Sr2Cu2Cr2TeS5 (Pm, no. 6), with the lattice vectors of Ba2Cu2Cr2TeS5; DFT-HSE06; theoretical band gap Eg: 1.1 eV
C4N5Se3 (P-1), +2% biaxial strain in the (001) plane, other dimensions held; HSE06+D3(BJ); theoretical band gap Eg: 0.0 eV
GaAl4N2P3 (R3m), -0.8% biaxial strain in the (10-10) plane; DFT-r2SCAN; theoretical band gap Eg: 0.0 eV
Si (P42/mnm); DFT-HSE06; theoretical band gap Eg: 1.9 eV; vs measured: Si (phase not stated): band gap = 1.1 eV (indirect, bulk)
SbS (P-3m1, no. 164), (0001)-plane biaxial strain: -1%; DFT (LDA); theoretical band gap Eg: 0.0 eV
Ba2Sc2O5 (P4/mmm), at 9 GPa; revPBE0; theoretical band gap Eg: 3.9 eV
ZnCdTe2 (P-4m2, no. 115), +3% uniaxial strain parallel to [110]; RS-DDH; theoretical band gap Eg: 1.5 eV
Cs3RhF6 (C2/m, no. 12), +2% uniaxial strain parallel to [010]; B3PW91; theoretical band gap Eg: 4.8 eV